Calculated properties

[r2SCAN] Sr2Ir3AgGe4 in P-4m2, 193Ir nuclear gamma resonance (NGR) spectrum: average isomer shift relative to Ir metal = 0.46 mm/s
[r2SCAN] Ir4ZnAl3 in R-3m, 193Ir nuclear gamma resonance (NGR) spectrum: average isomer shift relative to Ir metal = -0.63 mm/s
[r2SCAN] TiRuIr6 in P4/mmm, 193Ir Mössbauer spectrum: average isomer shift relative to Ir metal = 0.54 mm/s
[r2SCAN] V4Ir5Al in P4/mmm, 193Ir nuclear gamma resonance (NGR) spectrum: average isomer shift relative to Ir metal = 1.05 mm/s
[r2SCAN] Gd2Ir3Al9 in Cmcm, 193Ir nuclear gamma resonance (NGR) spectrum: average isomer shift relative to Ir metal = 0.40 mm/s
[r2SCAN] Sr2RhIr3Sb4 in P-4m2, 193Ir nuclear gamma resonance (NGR) spectrum: average isomer shift relative to Ir metal = -0.27 mm/s
[r2SCAN] Mg2Ir5SnSi2 in P4/mbm, 193Ir nuclear gamma resonance (NGR) spectrum: average isomer shift relative to Ir metal = -0.53 mm/s
[r2SCAN] La2Ir4PdGe3 in P-4m2, 193Ir Mössbauer spectrum: average isomer shift relative to Ir metal = 0.17 mm/s
[r2SCAN] MnNiIr6 in P4/mmm, 193Ir nuclear gamma resonance (NGR) spectrum: average isomer shift relative to Ir metal = 0.42 mm/s
[r2SCAN] Ca3Ir6P5 in Pmmn, 193Ir nuclear gamma resonance (NGR) spectrum: average isomer shift relative to Ir metal = -0.30 mm/s
[r2SCAN] Y2TiIr3Si4 in P-4m2, 193Ir nuclear gamma resonance (NGR) spectrum: average isomer shift relative to Ir metal = 1.04 mm/s
[r2SCAN] Zr2Ir3Pt3 in Pmmm, 193Ir nuclear gamma resonance (NGR) spectrum: average isomer shift relative to Ir metal = 0.20 mm/s